First-principles data

Al4As3Sb (space group Pmm2) | PBE | formation energy from the elements: -0.39 eV atom⁻¹
orthorhombic ordered Ba<sub>0.5</sub>Ca<sub>0.5</sub>TiO<sub>3</sub> (space group Imm2, no. 44) | MACE-MPA-0 (machine-learned potential) | formation energy from the elements: -3.22 eV atom⁻¹
trigonal ordered Hg<sub>0.5</sub>Zn<sub>0.5</sub>S (space group P3m1, no. 156) | Stillinger-Weber (force field) | cell volume per atom: 22.3 Å3/atom
Rb2TaNbO6 (space group P4/mmm) | PBE (remark: doubtful) | hole eff. mass (directional harmonic avg.): 1.488 mₑ
tetragonal MgLu<sub>2</sub>TiO<sub>6</sub> (space group P4/mmm, no. 123) | PBEsol | formation energy from the elements: -2.96 eV atom⁻¹
monoclinic Ge<sub>2</sub>Sc<sub>2</sub>Se<sub>2</sub>Te<sub>3</sub> (space group Cm, no. 8) | PET-OMat-S (machine-learned potential) | formation energy from the elements: -0.78 eV atom⁻¹
orthorhombic NaLaHf<sub>2</sub>S<sub>6</sub> (space group Amm2, no. 38) | PBE | cell volume per atom: 24.7 Å3/atom
tetragonal Sn<sub>2</sub>CS<sub>2</sub> (space group I4/mmm, no. 139) | r2SCAN+D3(BJ) | ρ: 5.792 g/cm3 | average nearest-neighbor distance ⟨d<sub>NN</sub>⟩: 2.392 Å | unit-cell parameter a: 4.775 Å | c: 7.885 Å | ⟨d<sub>NN</sub>⟩ (Sn site, 2-fold coordination): 2.387 Å